Calculated properties

When TiFe3Si2 (P-3m1) is calculated with DFT (r2SCAN), the single-crystal elastic constant C11 is 477 GPa, the single-crystal elastic constant C12 is 144 GPa, the single-crystal elastic constant C13 is 150 GPa, the single-crystal elastic constant C33 is 483 GPa, the single-crystal elastic constant C44 is 174 GPa and the single-crystal elastic constant C14 is -11.3 GPa. We ran r2SCAN+rVV10 on Tl<sub>5</sub>BiS<sub>4</sub> (C2/m) and found that its single-crystal elastic constant C44 is 23.2 GPa, its single-crystal elastic constant C55 is 7.2 GPa, its single-crystal elastic constant C66 is 15.4 GPa, its single-crystal elastic constant C15 is -2.0 GPa, its single-crystal elastic constant C25 is -5.3 GPa and its single-crystal elastic constant C35 is -5.7 GPa. When Nb<sub>3</sub>C<sub>2</sub> (Fddd) is calculated with DFT (r2SCAN), the single-crystal elastic constant C44 is 127 GPa, the single-crystal elastic constant C55 is 111 GPa and the single-crystal elastic constant C66 is 121 GPa. We ran DFT (r2SCAN) on GdP<sub>5</sub> (P2<sub>1</sub>/m) and found that its single-crystal elastic constant C46 is -6.7 GPa. When Mg<sub>8</sub>Pt<sub>2</sub>Sn (C2/m) is calculated with DFT (r2SCAN), the single-crystal elastic constant C11 is 72.3 GPa, the single-crystal elastic constant C12 is 33.9 GPa, the single-crystal elastic constant C13 is 40.1 GPa, the single-crystal elastic constant C22 is 119 GPa, the single-crystal elastic constant C23 is 50.9 GPa and the single-crystal elastic constant C33 is 98.1 GPa. When Fe<sub>2</sub>Rh<sub>5</sub>Zn (I4/mmm) is calculated with DFT (r2SCAN), the single-crystal elastic constant C11 is 281 GPa, the single-crystal elastic constant C12 is 174 GPa, the single-crystal elastic constant C13 is 187 GPa, the single-crystal elastic constant C33 is 301 GPa, the single-crystal elastic constant C44 is 117 GPa and the single-crystal elastic constant C66 is 121 GPa. When Tl<sub>2</sub>Pt(CN)<sub>4</sub> (P2<sub>1</sub>/c) is calculated with DFT (r2SCAN), the single-crystal elastic constant C46 is -1.2 GPa. We ran DFT (r2SCAN) on LaNiZn (C2/m) and found that its single-crystal elastic constant C46 is 6.8 GPa.